First-principles data

PBEsol+DMFT run on Al2Co3V (P4/mmm), uniaxial [001] strain of +2.4% finished: largest lasting moment of a d shell in the paramagnet = 0.425 μB, largest instantaneous moment of a d shell = 1.890 μB, mass enhancement of the quasiparticles = 1.602
PBEsol+DMFT run on manganese hexafluorozirconate (MnZrF6) (R-3), at the lattice parameters of MnVF6 finished: largest lasting moment of a d shell in the paramagnet = 4.897 μB, largest instantaneous moment of a d shell = 4.907 μB
PBEsol+DMFT run on NiIr7 (Fm-3m) finished: largest lasting moment of a d shell in the paramagnet = 0.334 μB, largest instantaneous moment of a d shell = 1.050 μB, mass enhancement of the quasiparticles = 1.193
PBEsol+DMFT run on Ni3Co (Pm-3m), on the lattice of Ni3Sn finished: largest lasting moment of a d shell in the paramagnet = 1.733 μB, largest instantaneous moment of a d shell = 1.925 μB
PBEsol+DMFT run on MgRh (R-3m) finished: largest lasting moment of a d shell in the paramagnet = 0.073 μB, largest instantaneous moment of a d shell = 0.994 μB, mass enhancement of the quasiparticles = 1.150
PBEsol+DMFT run on Al2CuNi (Fm-3m) finished: largest lasting moment of a d shell in the paramagnet = 0.000 μB, largest instantaneous moment of a d shell = 0.913 μB, mass enhancement of the quasiparticles = 1.062
PBEsol+DMFT run on NbCaO3 (I4/mcm) finished: largest lasting moment of a d shell in the paramagnet = 0.220 μB, largest instantaneous moment of a d shell = 1.495 μB, mass enhancement of the quasiparticles = 1.273
PBEsol+DMFT run on Co3Ga2B2 (Cmmm) finished: largest lasting moment of a d shell in the paramagnet = 0.239 μB, largest instantaneous moment of a d shell = 1.392 μB, mass enhancement of the quasiparticles = 1.373
PBEsol+DMFT run on Sn4GaZnCo6 (P6/mmm) finished: largest lasting moment of a d shell in the paramagnet = 0.485 μB, largest instantaneous moment of a d shell = 1.420 μB, mass enhancement of the quasiparticles = 1.878
PBEsol+DMFT run on cubic GaMn3 (Fm-3m) finished: largest lasting moment of a d shell in the paramagnet = 2.207 μB, largest instantaneous moment of a d shell = 2.758 μB
PBEsol+DMFT run on Co5Ru (P-62m) finished: largest lasting moment of a d shell in the paramagnet = 0.526 μB, largest instantaneous moment of a d shell = 1.565 μB, mass enhancement of the quasiparticles = 1.797
PBEsol+DMFT run on V3Zr3SiAs2 (P-62m) finished: largest lasting moment of a d shell in the paramagnet = 0.973 μB, largest instantaneous moment of a d shell = 2.105 μB, mass enhancement of the quasiparticles = 1.839